{"compound": "Si (001) (2×1 phase, H-capped elsewhere)", "system": "band of the scissor of SiH2 bonded to Ge and Si (one mode per cell) at the reacting site after the step Si2H6(g) → Si2H5* + H* (at the two atoms of one dimer (bare Si and bare Ge)), lateral cell size 2.4 nm²", "method": "PBEsol", "remark": "not checked against measurements; the product may have lower forms", "I_IR per cell (E ⊥ surface) [km/mol]": 7.9}